DFT results

| Formula | Case | Method | Remark | Result |
|---|---|---|---|---|
| SiO2(101) (α-cristobalite, 4.9 single SiOH/nm²) | reaction O-H* + Ru(tmm)(CO)3 → O-Ru(CO)3(tmm·H)* (Ru(tmm)(CO)3 = tricarbonyl(trimethylenemethane)ruthenium) at a full inhibitor layer of (dimethylamino)trimethylsilane (bound by SiMe3(NMe2) + H* → SiC3H9* + C2H7N; 2.5 per nm²), less one molecule per cell,, slab cell with a surface area of 1.63 nm² | r²SCAN+rVV10 | not checked against measurements | ΔE‡ relative to the separated reactants 0.43 eV; transition-state energy relative to the adsorbed state 1.18 eV; change in transition-state energy due to the inhibitor (inhibited − uninhibited, most favorable site on each) -0.08 eV; reaction energy with the products still adsorbed, referenced to the separated reactants -0.68 eV |
| bare TiN(100) | trimethylgallium adsorbed on a full inhibitor layer of aniline (bound by aniline → C6H6N* + ½ H2; 4.5 per nm²), less one molecule per cell,, 1.78 nm² cell | r²SCAN+rVV10 | - | shortest C–Ti distance between the molecule and the surface (C in the molecule, Ti in the surface) 2.76 Å; z(Ga, precursor) − z(top heavy atom, undisturbed layer) -1.7 Å; net Bader charge on the adsorbed molecule -0.03 e |
| bare Ru(0001) slab | reaction Ru(tmm)(CO)3 → Ru(tmm)(CO)3* (between the inhibitors; Ru(tmm)(CO)3 = tricarbonyl(trimethylenemethane)ruthenium) at a full inhibitor layer of (dimethylamino)dimethyl(octyl)silane (bound by SiMe2(nOct)(NMe2) → SiC12H28N* + ½ H2; 1.9 per nm²), less one molecule per cell,, slab cell with a surface area of 1.57 nm² | r²SCAN+rVV10 | not checked against measurements; the reference layer relaxed to a lower form; the top may be a constrained point on the way into the layer | ΔE‡ relative to the separated reactants -0.41 eV; transition-state energy relative to the adsorbed state 0.09 eV |
| (2×1)-O/W(110) with 1/2 ML of O at 3-fold sites | MoO2Cl2 adsorbed on a full inhibitor layer of aniline (bound by aniline → C6H6N* + ½ H2; 3.5 per nm²), less one molecule per cell,, slab cell with a surface area of 1.70 nm² | r²SCAN+rVV10 | - | shortest O–W distance between the molecule and the surface (O in the molecule, W in the surface) 2.04 Å; z(Mo, precursor) − z(top heavy atom, undisturbed layer) -2.4 Å; net Bader charge on the adsorbed molecule -1.06 e |
| bare Cu(111) slab | reaction [C2H4S2]H* + HfCl4 → [C2H4S2]HfCl3* + HCl at a full inhibitor layer of 1,2-ethanedithiol (bound by ethanedithiol → C2H5S2* + ½ H2; 6.1 per nm²), less one molecule per cell,, in-plane cell area 1.48 nm², pressure of the gas 10 Pa | transition-state theory on rev-vdW-DF2//r²SCAN+rVV10 | not checked against measurements; from a constrained structure, not a true saddle; the products lie above the transition state; the reference layer relaxed to a lower form; the separated products may be too high; with estimated vibrations | lg(r_net / s⁻¹) per site, competing pathways excluded, T = 150 °C -1.3; lg(r_net / s⁻¹) per site, competing pathways excluded, T = 250 °C -0.6; lg(r_net / s⁻¹) per site, competing pathways excluded, T = 350 °C -0.2 |
| amorphous HfO2 with 6.7×10¹⁴ OH/cm² | reaction [C4H9S]* + ZrCl4 → Cl* + [C4H9S]ZrCl3 at a full inhibitor layer of butanethiol (bound by BuSH + OH* → C4H9S* + H2O; 3.3 per nm²), less one molecule per cell,, in-plane cell area 1.19 nm², pressure of the gas 10 Pa | transition-state theory on rev-vdW-DF2//r²SCAN+rVV10 | not checked against measurements; from a constrained structure, not a true saddle; one patch of a glass that a learned potential made; with estimated vibrations | log k (base 10, k in s⁻¹) for the surface reaction from the adsorbed state at 250 °C 7.0 |
| amorphous Al2O3 with 7.2×10¹⁴ OH/cm² | bis(acetylacetonato)dioxomolybdenum adsorbed on a full inhibitor layer of acetic acid (bound by AcOH + OH* → C2H3O2* + H2O; 5.4 per nm²), slab cell with a surface area of 1.11 nm² | r²SCAN+rVV10 | not checked against measurements; crowded by its periodic images; one patch of a glass that a learned potential made; the reference layer relaxed to a lower form; the slab has a lower form | E_ads of the molecule (negative = bound) -0.99 eV |